Calculated properties

r2SCAN with HSE06 band edges predicts that the O vacancy in Bi2GeO5 in Cmc2_1 (site 8b at 0.25 0.01 0.72) (remark: further charges may be stable) has an E_ZPL (hole capture, initial charge 0) of 2.44 eV, an E_rel (h⁺ capture at q = 0) of 0.89 eV, a mean energy of the phonons coupled to hole capture by a centre of charge 0 of 37 meV, a lower bound on the HR factor for hole capture at charge 0 of 24.2, a classical energy barrier for hole capture by multiphonon emission at charge 0 of 0.67 eV and a PL peak position for radiative hole capture by the 0 charge state of 1.54 eV.